First-principles data

[HSE06 ΔSCF on r2SCAN+rVV10 geometries] β-Si3N4(0001) surface with 6.0 NH2 and 6.0 NH groups per nm², surface N atom (bonded to H and Si, and to Si of the adsorbate; donating an H bond to N; level with the adsorbate-free surface's top heavy atom) beside the adsorbed product of the step N-SiH(NMe2)2* + N2H4 → N-SiH(NMe2)(NHNH2)* + HNMe2 (earlier: SiH(NMe2)3 binds at N-H and loses NMe2 as HNMe2), θ = 0.67 nm⁻² (remark: its lab check passed, but had no case like this; the product may have lower forms): core-level N 1s binding energy (from the vacuum level of the adsorbate-free surface, calibrated to one measured line) = 401.36 eV, core-level N 1s binding-energy shift (relative to the substrate's own line) = 0.92 eV
[r2SCAN ΔSCF on r2SCAN+rVV10 geometries] bare, unpassivated (001) surface of the monoclinic polymorph of HfO2, N atom (bonded to H and 2 Si; donating an H bond to O) of intact adsorbed SiMe3(NHSiMe3), θ = 0.95 nm⁻² (remark: its lab check passed, but had no case like this; the surface is metastable, as it has a lower form; at best metastable, as a reacted form is lower; a bond of the surface opens): core-level N 1s binding energy (from the vacuum level of the adsorbate-free surface, calibrated to one measured line) = 402.85 eV
[r2SCAN ΔSCF on r2SCAN+rVV10 geometries] clean GaN(10-10) surface, surface N atom (bonded to 3 Ga, and to Pt of the adsorbate; level with the adsorbate-free surface's top heavy atom) beside intact adsorbed Pt(MeCp)Me3, θ = 1.01 nm⁻² (remark: its lab check passed, but had no case like this; partly dissociated, with a bond stretched by over 18%; at best metastable, as a reacted form is lower): core-level N 1s binding energy (from the vacuum level of the adsorbate-free surface, calibrated to one measured line) = 401.48 eV, core-level N 1s binding-energy shift (relative to the substrate's own line) = -0.31 eV, initial-state part of the N 1s shift (relative to the substrate's own line) = -0.18 eV, final-state (screening) part of the N 1s shift (relative to the substrate's own line) = -0.13 eV
[HSE06 ΔSCF on r2SCAN+rVV10 geometries] α-cristobalite SiO2(101) with 2.4 OSiMe3 and 2.4 OH per nm², N atom (in a molecule with no bond to the surface; bonded to 2 N; accepting an H bond from O) of intact adsorbed benzotriazole, coverage 0.61 per nm² (remark: its lab check passed, but had no case like this; one of several forms of this termination): core-level N 1s binding energy (from the vacuum level of the adsorbate-free surface, calibrated to one measured line) = 405.70 eV